Calculated properties

crystal  case  theory  largest lasting moment of a d shell in the paramagnet [μB]  largest instantaneous moment of a d shell [μB]
MnS₂  neutral manganese vacancy (V_Mn) in a sheet, 36 atoms per supercell  PBEsol+DMFT  3.193  3.425